revTPSS gives ordered AlP0.2As0.8 in R3m (-1% biaxial strain in the (0001) plane) a hole effective mass (harmonic mean over directions) of 0.297 m₀, a ΔE vs. the undeformed cell of 2.406 meV atom⁻¹ and an avg. in-plane stress (+ = tension) of -1.713 GPa.
non-SCC DFTB+LJ (tight binding) gives h-BN (+2.25% shear strain between [11-20] and [1-100]) (remark: doubtful) a hole effective mass (harmonic mean over directions) of 0.951 m₀.
vdW-DF gives WMo3S3Te5 in Pm (at 4 GPa) a hole effective mass (harmonic mean over directions) of 1.580 m₀.
r2SCAN+rVV10 predicts that Al5InGa2Sb2As6 in Pm (+2% uniaxial strain along [010]) has a hole effective mass (harmonic mean over directions) of 0.313 m₀.
WC predicts that ordered Ge0.5Si0.5S2 in I-4 (+2.4% uniaxial strain along [110]) (remark: doubtful) has a hole effective mass (harmonic mean over directions) of 1.140 m₀.
DFT (LDA) gives KLaSTe in R3m a hole effective mass (harmonic mean over directions) of 0.565 m₀.
DFT-PBEsol gives KYSn2O6 in Amm2 (at 7.5 GPa) a hole effective mass (harmonic mean over directions) of 1.520 m₀.
DFT-PBEsol gives Sc3AlIn2N6 in P31m (on the lattice of Ga3AlIn2N6) (remark: doubtful) a hole effective mass (harmonic mean over directions) of 1.592 m₀.
DFT-PBE predicts that Li2NbTaO6 in R3 (remark: doubtful) has a hole effective mass (harmonic mean over directions) of 1.960 m₀.
DFT-PBEsol gives MgZnO2 in P3m1 (+2% biaxial strain in the (0001) plane) a hole effective mass (harmonic mean over directions) of 0.929 m₀, a ΔE vs. the undeformed cell of 5.367 meV atom⁻¹ and an avg. in-plane stress (+ = tension) of 3.482 GPa.
GLLB-SC gives ordered GaSe0.5S0.5 in P-6m2 (-2% uniaxial strain along [1-100]) a hole effective mass (harmonic mean over directions) of 0.380 m₀.
DFT-PBEsol predicts that β-tridymite SiO2 (+2.4% biaxial strain in the (0001) plane, other dimensions held) (remark: doubtful) has a hole effective mass (harmonic mean over directions) of 1.516 m₀.
GLLB-SC predicts that CaMg2Sb2 in P-3m1 has a hole effective mass (harmonic mean over directions) of 0.264 m₀.
PBE+D3(BJ) gives MgSnO2 in P4mm (at 2 GPa) a hole effective mass (harmonic mean over directions) of 0.906 m₀.
DFT (LDA) predicts that cubic SrTiO3 (remark: doubtful) has a hole effective mass (harmonic mean over directions) of 1.089 m₀.
RPBE predicts that SnZrO3 in P4mm has a hole effective mass (harmonic mean over directions) of 0.602 m₀ and a relative total energy (Pm-3m phase taken as zero) of -108.0 meV atom⁻¹.